First-principles data

According to Meep, on r2SCAN+rVV10 with the gap of HSE06, Sb₄O₄BrF₃ (P1̄) has a wire-grid extinction ratio at 193 nm of 51.5 dB and a wire-grid transmittance at 193 nm of 28 %.
At the an index that was given by hand level, InCuLiI₃ (Cmcm) (gap: HSE06, wavelength: 193, period: 100, width: 30, height: 150) (remark: with an index that was given by hand) shows a wire-grid extinction ratio at 193 nm of 49.1 dB, a wire-grid transmittance at 193 nm of 28 %, a film's refractive index n at 193 nm of 2.21 and a film's extinction coefficient k at 193 nm of 1.13.
At the Meep, on r2SCAN with the gap of HSE06 level, TaLuPbBaO₆ (R3) (gap: HSE06, wavelength: 193, period: 100, width: 30, height: 150) shows a wire-grid extinction ratio at 193 nm of 43.5 dB and a wire-grid transmittance at 193 nm of 17 %.
According to Meep, on r2SCAN with the gap of HSE06, La3Mg2Nb3O14 (P1) has a wire-grid extinction ratio at 193 nm of 38.4 dB and a wire-grid transmittance at 193 nm of 25 %.
According to Meep, on r2SCAN, Sc₅NiN₄ (P6₃/mmc) has a wire-grid extinction ratio at 193 nm of 30.1 dB and a wire-grid transmittance at 193 nm of 27 %.
At the an index that was given by hand level, Fe₂CuSe₃ (Pnma) (gap: HSE06, wavelength: 193, period: 100, width: 30, height: 150) (remark: with an index that was given by hand) shows a wire-grid extinction ratio at 193 nm of 52.9 dB, a wire-grid transmittance at 193 nm of 28 %, a film's refractive index n at 193 nm of 2.23 and a film's extinction coefficient k at 193 nm of 1.15.
At the Meep, on r2SCAN with the gap of HSE06 level, TaTiLuO₆ (P2₁/c) shows a wire-grid extinction ratio at 193 nm of 37.6 dB and a wire-grid transmittance at 193 nm of 20 %.
According to Meep, on r2SCAN with the gap of HSE06, AlY₂TeSeBr₃Cl₂ (C2) has a wire-grid extinction ratio at 193 nm of 52.3 dB and a wire-grid transmittance at 193 nm of 28 %.
According to Meep, on r2SCAN with the gap of HSE06, Nb₂Ca₂O₇ (P2₁) has a wire-grid extinction ratio at 193 nm of 37.1 dB and a wire-grid transmittance at 193 nm of 21 %.
According to Meep, on r2SCAN with the gap of G0W0@r2SCAN, Ba2Re6S11 (R-3c) (gap: G0W0, wavelength: 193, period: 100, width: 30, height: 150) has a wire-grid extinction ratio at 193 nm of 28.6 dB and a wire-grid transmittance at 193 nm of 28 %.
At the an index that was given by hand level, VNbO₄ (I4₁md) (gap: HSE06, wavelength: 193, period: 100, width: 30, height: 150) (remark: with an index that was given by hand) shows a wire-grid extinction ratio at 193 nm of 59.5 dB, a wire-grid transmittance at 193 nm of 28 %, a film's refractive index n at 193 nm of 2.21 and a film's extinction coefficient k at 193 nm of 1.18.
At the Meep, on r2SCAN with the gap of HSE06 level, Ca7Pd3O12 (C2) shows a wire-grid extinction ratio at 193 nm of 43.1 dB and a wire-grid transmittance at 193 nm of 27 %.
According to Meep, on r2SCAN+rVV10 with the gap of HSE06, Sn₂₀Te₉S₃₀Cl₂₀ (P1) (gap: HSE06, wavelength: 193, period: 100, width: 30, height: 150) has a wire-grid extinction ratio at 193 nm of 32.2 dB and a wire-grid transmittance at 193 nm of 27 %.
At the Meep, on r2SCAN with the gap of HSE06 level, M-type TaLuO₄ shows a wire-grid extinction ratio at 193 nm of 10.0 dB and a wire-grid transmittance at 193 nm of 26 %.
At the Meep, on r2SCAN+rVV10 with the gap of HSE06 level, Mg3Te2Se (Imm2) shows a wire-grid extinction ratio at 193 nm of 27.0 dB and a wire-grid transmittance at 193 nm of 28 %.
According to Meep, on r2SCAN+U with the gap of HSE06, W₂CrLi₂O₈ (P1̄) has a wire-grid extinction ratio at 193 nm of 30.4 dB and a wire-grid transmittance at 193 nm of 28 %.
At the Meep, on r2SCAN with the gap of HSE06 level, zircon-type ZrSiO₄ shows a wire-grid extinction ratio at 193 nm of 0.5 dB and a wire-grid transmittance at 193 nm of 95 %.
According to Meep, on r2SCAN with the gap of HSE06, ordered Ga₀.₅Al₁.₅Se₃ (P6) (gap: HSE06, wavelength: 193, period: 100, width: 30, height: 150) has a wire-grid extinction ratio at 193 nm of 34.6 dB and a wire-grid transmittance at 193 nm of 29 %.
According to Meep, on r2SCAN+rVV10 with the gap of HSE06, CsHTe (I4/m) has a wire-grid extinction ratio at 193 nm of 19.3 dB and a wire-grid transmittance at 193 nm of 31 %.
According to Meep, on r2SCAN with the gap of HSE06, Y7ScO12 (C2/c) has a wire-grid extinction ratio at 193 nm of 7.5 dB and a wire-grid transmittance at 193 nm of 54 %.
At the Meep, on r2SCAN with the gap of HSE06 level, β-MnS (F-43m) shows a wire-grid extinction ratio at 193 nm of 18.9 dB and a wire-grid transmittance at 193 nm of 38 %.
At the Meep, on r2SCAN with the gap of HSE06 level, CaAl2N2 (P63/mmc) shows a wire-grid extinction ratio at 193 nm of 36.0 dB and a wire-grid transmittance at 193 nm of 27 %.
According to an index that was given by hand, Al₂CaC₂ (P3̄m1) (gap: HSE06, wavelength: 193, period: 100, width: 30, height: 150) (remark: with an index that was given by hand) has a wire-grid extinction ratio at 193 nm of 41.8 dB, a wire-grid transmittance at 193 nm of 27 %, a film's refractive index n at 193 nm of 2.28 and a film's extinction coefficient k at 193 nm of 1.10.
According to Meep, on r2SCAN+U with the gap of HSE06, CuTiO3 (P-1) (gap: HSE06, wavelength: 193, period: 100, width: 27, height: 150) has a wire-grid extinction ratio at 193 nm of 38.2 dB and a wire-grid transmittance at 193 nm of 35 %.
According to Meep, on r2SCAN with the gap of HSE06, Ag₃YOCl₄ (P4/nmm) has a wire-grid extinction ratio at 193 nm of 29.1 dB and a wire-grid transmittance at 193 nm of 28 %.
According to Meep, on PBEsol with the gap of HSE06, PdNa₂S₂ (Cmc2₁) (gap: HSE06, wavelength: 193, period: 100, width: 30, height: 150) has a wire-grid extinction ratio at 193 nm of 27.2 dB and a wire-grid transmittance at 193 nm of 28 %.
At the Meep, on r2SCAN with the gap of HSE06 level, Sr6YGa(BO3)6 (R-3) shows a wire-grid extinction ratio at 193 nm of -0.1 dB and a wire-grid transmittance at 193 nm of 96 %.
According to Meep, on r2SCAN with the gap of HSE06, Ag₇Y₂O₂Br₇Cl₂ (I4/mmm) has a wire-grid extinction ratio at 193 nm of 34.9 dB and a wire-grid transmittance at 193 nm of 29 %.
At the Meep, on r2SCAN+rVV10 with the gap of HSE06 level, Sb₂O₂ClF (Pc) shows a wire-grid extinction ratio at 193 nm of 40.8 dB and a wire-grid transmittance at 193 nm of 26 %.
According to Meep, on r2SCAN+rVV10 with the gap of HSE06, Li2ScZrSb8O15N (C2) has a wire-grid extinction ratio at 193 nm of 47.6 dB and a wire-grid transmittance at 193 nm of 28 %.
According to Meep, on r2SCAN, InN (F-43m) has a wire-grid extinction ratio at 193 nm of 34.1 dB and a wire-grid transmittance at 193 nm of 28 %.
According to Meep, on r2SCAN, TaMgN₂ (I4₁/amd) has a wire-grid extinction ratio at 193 nm of 35.5 dB and a wire-grid transmittance at 193 nm of 25 %.